First-principles data

- 4H-CSi, Re atom occupying a Si lattice site, 4H polytype, charge +2, spin 1/2, on the quasi-cubic site of Si, about C1 symmetry, nucleus: C with 3 Si at 1.92 to 1.96 Å and 1 Re at 1.95 Å, 1.95 Å from the atom with the most spin: PBEsol on HSE06 geometries isotropic ¹³C hyperfine coupling constant -10.7 MHz, dipolar ¹³C hyperfine coupling constant T (A∥ = a_iso + 2T) 3.39 MHz, spin-up minus spin-down electron count in the atom's Voronoi cell 0.038 electrons